Simulation summary

Ta10Nb2Ru3 (Cm) | r2SCAN+D3(BJ) (remark: doubtful: it includes the strain energy of another functional's geometry) | ΔH_mix relative to Nb4Ru (R-3m) and Ta4Ru (R-3m) -17.08 meV/atom
ZrTa2Fe3 (P4/mmm) | r²SCAN | mean atomic volume 14.9 Å^3/atom
ZrPd3Ge2 (Pmc21) | rMS-RPBEl | density of states N(E) averaged over approximately EF ± 0.4 eV 0.551 states/eV per atom
Ru3Pt5 (P4/mmm), (110) surface, 9.6 Å film | vdW-DF2 (remark: doubtful: it includes the strain energy of another functional's geometry) | surface energy σ 1.55 J m-2
Bi2Sb4SeTe8 (C2/m), ultrathin sheet, 2 layers | HSE06+D3(BJ) | CBM effective mass 0.10 m0
Fe2CoPt2Ni (P4mm), (110) slab, 3.7 Å film | HSE06 | calculated band-gap energy 0.00 eV
MnOF2 (P21/c), (010) surface, 12.3 Å film | PBEsol | E_vac − EF 5.93 eV
ScTi7Mo2Al6 (C2) | HSE06 (remark: doubtful: the average over energy may be far from the value at the Fermi level itself, and can even change the other way) | density of states N(E) averaged over approximately EF ± 0.4 eV 0.468 states/eV per atom
GeC (P3m1) | r²SCAN | a-axis length 3.228 Å | cell parameter along the c axis 13.22 Å
Ti5Ga2N3 (R-3m) | PBEsol | density of states N(E) averaged over approximately EF ± 0.4 eV 0.455 states/eV per atom
Ba3Zr2TaO9 (P-3m1), substitutional nitrogen impurity at the oxygen site (N_{O}) (next to 2 Zr), 1 in 18 | v2-sregTM | density of states N(E) averaged over approximately EF ± 0.4 eV 0.150 states/eV per atom
Hf2Pt2S3Se5 (P3m1), substitutional zirconium impurity at the hafnium site (Zr_{Hf}) (site 2 of 2), 1 in 8 | r2SCAN+D3(BJ) | energy of substitution -0.03 eV
Sc3Pd7 (P-1), substitutional cadmium impurity at the palladium site (Cd_{Pd}) (site 4 of 4), 1 in 21 | HSE06 | energy of substitution 0.70 eV
HfCo6Ga5 (Cmmm), (010) slab, 12.2 Å film | HISS (remark: doubtful) | E_vac − EF 4.51 eV
Cd3Zn5Se4Te4 (R3m), substitutional sulfur impurity at the selenium site (S_{Se}) (site 4 of 4), 1 in 12 | r²SCAN | a-axis length 4.268 Å | cell parameter along the c axis 84.49 Å | average distance from the dopant site to its 4 nearest neighbors 2.550 Å | per-atom volume change ΔV/V0 -0.543 %
Ti2Ir3Sn2 (R3m), (11-20) surface, 11.0 Å film | HSE06 | density of states N(E) averaged over approximately EF ± 0.2 eV 0.250 states/eV per atom
Au2Ag2Sn (C2/c) | PBEsol (remark: doubtful: the k-mesh, or the interpolation on it, may be too coarse) | a-axis length 9.948 Å | cell parameter along the c axis 7.542 Å | cell angle beta (conventional cell) 112.5 degrees
CaRhIrSn2 (P4/nmm), (100) slab, 6.6 Å film | MACE-MPA-0 (machine-learned potential) | surface energy σ 0.89 J m-2
MnSbTe (P3m1), ultrathin sheet, 1 layer | LDA | density of states N(E) averaged over approximately EF ± 0.2 eV 0.583 states/eV per atom | spin polarisation near the Fermi level -11.19 % | maximum local spin moment 2.830 μ_B
YPdAl5 (P4/mmm), Ag substituting for Pd, 1 in 4 | r²SCAN | a-axis length 4.322 Å | cell parameter along the c axis 6.887 Å | average distance from the dopant site to its 8 nearest neighbors 2.611 Å | per-atom volume change ΔV/V0 0.958 %
SnGe11 (P-4m2), neutral germanium monovacancy (V_{Ge}) (site 4 of 6), 24-atom cell, Ge-rich | PBEsol | energy of formation 2.42 eV
1T-TiSe2 (P-3m1), Mn substituting for Ti, 1 in 9 | HSE06 | density of states N(E) averaged over approximately EF ± 0.4 eV 0.156 states/eV per atom | spin polarisation near the Fermi level 38.84 % | total magnetization of the cell 3.1 μ_B | maximum local spin moment 3.666 μ_B
SnPt2STe2Se3 (Cm) | rVV10 (remark: doubtful: it relaxed to a cell whose proportions differ from the given one's by over 8%) | mean atomic volume 24.9 Å^3/atom
CrAg3Se4 (P-43m), substitutional zinc impurity at the silver site (Zn_{Ag}), 1 in 12 | r²SCAN | a-axis length 6.177 Å | average distance from the dopant site to its 4 nearest neighbors 2.444 Å | per-atom volume change ΔV/V0 -1.593 %